DFT results

formula	space group	system	method	remark	result
non-crystalline In–Ga–Zn oxide with [In]:[Ga]:[Zn] = 2:1:2	-	O atom (bonded to 2 In and 1 Zn; 3.93 Å from the defect) at interstitial H (charge -1; as a hydroxyl; nearest metals Zn at 2.4 Å, In at 2.5 Å, Zn at 2.7 Å, Zn at 2.7 Å and In at 2.9 Å)	HSE06 on r2SCAN geometries	such values missed their lab check; a learned potential made the glass; metals trap two of the electrons, and in HSE06 such forms are almost never as stable as charge +1; includes a lasting rearrangement of the glass	electric quadrupole coupling constant C_Q of the O-17 nucleus 6.58 MHz
amorphous In-Ga-Zn oxide (In:Ga:Zn = 2:1:1)	-	O atom (of a hydroxyl; neighbours Ga at 2.02 Å (which has 3 O), In at 2.19 Å (5 O), In at 2.29 Å (7 O); H at 1.043 Å; 1.04 Å from the defect) at interstitial H (charge -1; as a hydroxyl; nearest metals Ga at 2.4 Å, In at 2.7 Å, In at 2.7 Å, In at 2.8 Å and In at 2.8 Å)	LAK on r2SCAN geometries	such values missed their lab check; a learned potential made the glass; metals trap two of the electrons, and in HSE06 such forms are almost never as stable as charge +1	electric quadrupole coupling constant C_Q of the O-17 nucleus 3.24 MHz; asymmetry parameter of the nuclear quadrupole interaction 0.74
vacancy-compensated antipolar Pbca-ZrO2 (6.25 cation% Al, 6.25 cation% Sc, 3.12% of O sites vacant)	-	fully relaxed Zr28Al2Sc2O62 supercell, one special quasi-random structure	r2SCAN+rVV10	not checked against measurements; a more distorted form of the stress-free polar phase is lower	relative energy (polar Pca2_1 phase = 0) -7.7 meV per formula unit
gaseous SiClBr2	-	name: dibromochlorosilyl radical	B2GP-PLYP-D3(BJ)//ωB97X-D3(BJ)	-	adiabatic ionization potential 7.65 eV
bare Pt(111)	-	one impact of a neutral 4 eV Xe atom, incident at 45° from the normal, on a line that passes 0.92 Å from Pt at the top and 1.05 Å from Pt at the top, slab at 0 K, depths below the host's highest atom, negative above it	r2SCAN molecular dynamics	one trajectory, not a mean	distance of the incident particle from the nearest target atom 1.3 fs into the simulation 4.44 angstrom; distance of the incident particle from the nearest target atom 27.2 fs into the simulation 3.98 angstrom; distance of the incident particle from the nearest target atom 53.7 fs into the simulation 3.55 angstrom; distance of the incident particle from the nearest target atom 80.2 fs into the simulation 3.20 angstrom; distance of the incident particle from the nearest target atom 107.2 fs into the simulation 2.92 angstrom; distance of the incident particle from the nearest target atom 136.1 fs into the simulation 2.37 angstrom
layer of adsorbed C5H7O2 on a Mo(321) slab	-	1.67 nm² cell, acac: acetylacetonate	rev-vdW-DF2	-	work function for an areal density of 0.6 adsorbates per nm² 4.28 eV; Δq_Bader per adsorbate (mean, negative for electron gain) at 0.6 nm⁻² -1.70 e; work function for an areal density of 1.2 adsorbates per nm² 4.11 eV; Δq_Bader per adsorbate (mean, negative for electron gain) at 1.2 nm⁻² -1.72 e; work function for an areal density of 1.8 adsorbates per nm² 3.55 eV; Δq_Bader per adsorbate (mean, negative for electron gain) at 1.8 nm⁻² -1.47 e
(0001)-oriented β-Si3N4 covered by OH and NH species at respective areal densities of 6.0 and 6.0 per nm²	-	etch step (*N)2(*NH)Si(OH) + HF(g) → (*N)(*NH)SiF(OH) + *NH (HF breaking the Si-N back bond (to *N)), A_cell = 1.50 nm²	HSE06-D3(BJ)//r2SCAN+rVV10 with a ωB97M-V cluster correction	r2SCAN+rVV10 missed its lab check on barriers; the surface is metastable, as it has a lower form	activation energy from the adsorbed state 1.28 eV; saddle-point energy relative to the separated-reactant asymptote 0.82 eV; reverse barrier 0.83 eV
CH4 adsorbed on Si-terminated MnP-type RhSi(011) (axes b < a < c)	-	-	rev-vdW-DF2	this method missed its lab check on binding energies	ΔG_ads (harmonic approximation, 200 °C, 10 Pa) 0.66 eV; ΔG_ads (harmonic approximation, 300 °C, 10 Pa) 0.81 eV; ΔG_ads (harmonic approximation, 400 °C, 10 Pa) 0.96 eV
surface reaction CH2C(C)CH2_ads → CH2C(C)CH_ads + H_ads on single-crystal Ru(10-15)	-	-	r2SCAN+rVV10//rev-vdW-DF2	the same calculation in rev-vdW-DF2 missed its lab check	activation energy (E_a) relative to the adsorbed reactant state 1.24 eV
AlN (wurtzite), In content 8.33% of cation sites	-	(0001) layer biaxially strained by +1%, one quasi-random Al44In4N48 structure, one polar domain	r²SCAN	not checked against measurements	piezoelectric coefficient e33 1.57 C/m²; piezoelectric coefficient e31 -0.51 C/m²; piezoelectric coefficient e15 -0.25 C/m²; effective e31 of a clamped film -0.98 C/m²
non-crystalline In-Ga oxide of metal composition In:Ga = 1:2	-	O atom (bonded to 2 In and 2 Ga at 1.83 to 2.27 Å), undefected host, quenched structure no. 1	r²SCAN	such values missed their lab check; a learned potential made the glass	electric quadrupole coupling constant C_Q of the O-17 nucleus -1.61 MHz; asymmetry parameter of the nuclear quadrupole interaction 0.80
an O vacancy holding two H in amorphous In-Ga-Zn oxide (In:Ga:Zn = 1:3:2)	-	mean over sites, Fermi level at the conduction band minimum, against ½O2 and ½H2	HSE	a learned potential made the glass; not checked against measurements	ΔE_f (charge +2) 3.45 eV; ΔE_f (charge 0) 4.08 eV
polar orthorhombic HfO2 (space group 29) with a cation-site Te fraction of 12.5%	-	fully relaxed Hf28Te4O64 supercell, one special quasi-random structure	r2SCAN+rVV10	-	cell volume normalised by the number of cation sites 33.78 Å³; average polar anion displacement relative to the fluorite structure 0.265 angstrom
amorphous HfO2 with 6.7 OH/nm²	-	reaction O-H* + Ru(EtCp)2 → O-Ru(EtCp)* + EtCpH (Ru(EtCp)2 = bis(ethylcyclopentadienyl)ruthenium) at a full inhibitor layer of butanethiol (bound by BuSH + OH* → C4H9S* + H2O; 3.3 per nm²), in-plane cell area 1.19 nm²	rev-vdW-DF2//r2SCAN+rVV10	not checked against measurements; one patch of a glass that a learned potential made	ΔE_rxn (separated reactants → adsorbed products) 0.61 eV
Si(100)-(2×1), with one H on each dimer atom	-	intact adsorbed TaF5, coverage 0.85 per nm²	r2SCAN on r2SCAN+rVV10 geometries	-	vacuum level (VL) shift due to the adsorbate, referenced to the adsorbate-free surface 0.38 eV
gaseous SiFI3	-	name: fluorotriiodosilane	ωB97M-V//ωB97X-D3(BJ)	-	weight of I-centered 5p orbitals in the relaxed anion's excess-electron orbital 54 %; weight of Si-centered 3s orbitals in the relaxed anion's excess-electron orbital 28 %; weight of Si-centered 3p orbitals in the relaxed anion's excess-electron orbital 12 %; root-mean-square orbital radius r_rms of the excess electron (relaxed anion) 2.7 angstrom
the gas-phase reaction GaMe2(OiPr) + H2O → GaMe(OH)(OiPr) + CH4	-	-	PBE0-D3(BJ)	-	magnitude of the imaginary vibrational frequency at the first-order saddle point 1364 cm-1; O-H distance of the breaking bond at the TS 1.243 angstrom; Ga-C distance of the breaking bond at the TS 2.198 angstrom; d_TS(C-H), forming bond 1.420 angstrom; d_TS(Ga-O), forming bond 1.961 angstrom
gas-phase reaction Mn(MeCp)(CO)3 + NH3 → Mn(NH2)(CO)3 + MeCpH	-	-	ωB97M-V//PBE0-D3(BJ)	not checked against measurements; the saddle lies below the separated products; the barrier from the reactants' complex may be much higher	Δ‡H (one step, 298 K, from separated reactants) 235.2 kJ/mol; Gibbs free energy of activation at 298 K and 1 bar (one step, relative to separated reactants) 278 kJ/mol; Gibbs free energy of activation at 500 K and 1 bar (one step, relative to separated reactants) 308 kJ/mol; Gibbs free energy of activation at 700 K and 1 bar (one step, relative to separated reactants) 339 kJ/mol
α-quartz SiO2	P3221	vacancy–Hf complex (V_Si–Hf_Si), charge 0, atom: O with 1 Si at 1.60 Å and 1 Hf at 2.05 Å, 1.7 Å from the defect	r²SCAN	-	net Bader charge on O in the ground state -1.48 e; change in O Bader charge relative to the perfect crystal 0.14 e
a regular Hf-O bond near the interface of amorphous HfO2 on amorphous SiO2	-	2.1 Å into the amorphous HfO2 from interface 1, total charge 0, reaction: Hf-O + HF → Hf-F + H-O	HISS	one path at one site in one model; the end is hardly a minimum; not checked against measurements	reverse barrier 0.03 eV; reaction energy 1.12 eV
rutile SnO2	P42/mnm	In on Sn's site, in its lowest form at each charge	HSEsol	not checked against measurements	minimum principal component of the elastic dipole tensor, charge state -1, Fermi level at the valence band maximum (positive for expansion) 4.2 eV; intermediate principal double-force moment of the defect (elastic dipole, positive = expansive), charge -1, Fermi level at the top of the valence band 7.0 eV; largest principal value of the elastic dipole tensor in charge state -1 with the Fermi level at the VBM (positive for lattice expansion) 8.2 eV
solid Cu2(C8H18Si2)2(C2O4) (C8H18Si2 has SMILES C[Si](C)(C)C#C[Si](C)(C)C, C2O4 has SMILES O=C([O-])C(=O)[O-])	-	molecular crystal, space group C2/c, Z = 2 in the primitive cell	rev-vdW-DF2	this method missed its lab check on differences between like compounds; this functional's sublimation energies depend on the pseudopotentials	E_sub (no ZPE or thermal corrections) 182.5 kJ/mol; estimated sublimation enthalpy ΔH_sub at 298 K (static ΔE_sub − 2RT) 177.5 kJ/mol; static sublimation energy without molecular relaxation 191.5 kJ/mol; molecular relaxation energy (gas-phase minimum minus isolated molecule at its crystal geometry) -9.1 kJ/mol
SiH2(GeH3)–GeH3 + H2O (aqueous Si–Ge cleavage assisted by H3PO4, SiGe cluster model)	-	direct reaction in 1 M etchant without forming an adduct, 3 extra explicit solvent waters	ωB97M-V/C-PCM//B3LYP-D4	this method missed its lab check; the change with temperature is unreliable; ωB97M-V's barriers for Ge and SiGe are far above those from measured etch rates	log10 of the pseudo-first-order Eyring rate constant per bond in s⁻¹ at 80 °C and 1 mol/L etchant -9.0; log10 of the pseudo-first-order Eyring rate constant per bond in s⁻¹ at 160 °C and 1 mol/L etchant -6.7
monolayer MoS2, after replacing 8.6 S per nm² by 2 O each	-	1.40 nm² cell	HSE06//r2SCAN+rVV10	a rebuilt layer, which a real surface needn't reach	modification-induced vacuum level shift, measured against the potential deep inside the slab 1.81 eV
second TS of Si-N bond scission by H3PO4 in aqueous solution (Si(NH2)F2-N(SiH3)2 cluster model of silicon nitride)	-	3 further explicit waters, etchant at 1 mol/L, associative path; at this point: 2 H transfers	ωB97M-V/SMD//B3LYP-D4	-	Wiberg bond index of the Si–N bond to the leaving group 0.74; central Si atomic charge (IAO) 1.88 e; leaving-nitrogen IAO charge -1.33 e
single interstitial Al atom in a-AlN	-	in charge state +3, E_F = (E_VBM + E_CBM)/2, averaged over the most favourable site per cell	DD-PBE0 on r2SCAN geometries	not checked against measurements; a learned potential made the glass	formation energy with μ_Al set to the energy of an isolated Al atom -3.93 eV
gas-phase dissociation Cu(OH)(dmap)⁻ (rearranged) → Cu(OH)⁻ + dmap	-	dmap: 1-dimethylamino-2-propoxo	ωB97M-V//ωB97X-D3(BJ)	not checked against measurements; the double hybrid and the other functionals disagree	dissociation energy D_0 4.14 eV
reaction 2 Rh(acac)3(g) + 9 Al(CH3)3(g) → Rh2Al9(s) + 6 CH3CHCH2(g) + 6 C2H4(g) + 15/2 C2H2(g) + 12 CO(g) + 24 H2(g)	-	acac: acetylacetonate	rev-vdW-DF2	this method missed its lab check, putting depositions too far uphill	reaction energy without zero-point or thermal corrections 40.89 eV; Δ_rG at 200 °C, p_i = 1 bar for every gas 7.57 eV; Δ_rG at 300 °C, p_i = 1 bar for every gas 1.82 eV; Δ_rG at 400 °C, p_i = 1 bar for every gas -3.93 eV
a-Si2N2O (1.7 NH2 nm⁻², 3.4 OH nm⁻², 3.4 NH nm⁻²)	-	etch step (*N)(*O)2Si(NH2) + HF(g) + H2O(g) → (*N)(*O)2SiF + H2O(g) + NH3(g) (HF replacing NH2, with H2O as the proton's relay), reacting Si: initial d(Si-O) = 1.63, 1.64 Å, d(Si-N) = 1.71, 1.72 Å, 1.71 Å bond broken, 1.18 nm² supercell	RPBE//r2SCAN+rVV10	not checked against measurements; its edge-sharing tetrahedra may be unusually reactive; one patch of a glass that a learned potential made; one site of one small amorphous model; the surface is metastable, as it has a lower form	reaction energy from separated reactants to separated products -0.94 eV; final-state energy relative to the separated reactants (products still adsorbed) -1.41 eV; E_des (both gaseous products together) 0.47 eV
InN	-	Fe-for-In substitution	r²SCAN	-	Bader charge of the Fe atom in charge state +3 1.54 e; Bader charge of the Fe atom in charge state +2 1.55 e; Bader charge of the Fe atom in charge state +1 1.55 e; Bader charge of the Fe atom in charge state 0 1.54 e
clean (110) surface of RuAl	-	C atom (bonded to 2 H, C and S) of intact adsorbed EtSH, at a coverage of 1.00/nm²	r2SCAN ΔSCF on r2SCAN+rVV10 geometries	not checked against measurements; at best metastable, as a reacted form is lower	core-level C 1s binding-energy shift (relative to C bonded to 2 H, C and S in gaseous EtSH, after adding the adsorbate-free surface's work function) -1.71 eV; initial-state part of the C 1s shift (relative to C bonded to 2 H, C and S in gaseous EtSH, after adding the adsorbate-free surface's work function) 1.12 eV; final-state (screening) part of the C 1s shift (relative to C bonded to 2 H, C and S in gaseous EtSH, after adding the adsorbate-free surface's work function) -2.83 eV
aqueous [WO(O2)2(OH)(H2O)]⁻ ion	-	pentagonal bipyramidal, singlet, ligand bound by 4 O; ligand, in any protonation state: peroxide	ωB97M-V/SMD//B3LYP-D4 with 12 explicit outer waters	-	net IAO charge on the outer-sphere waters -0.21 e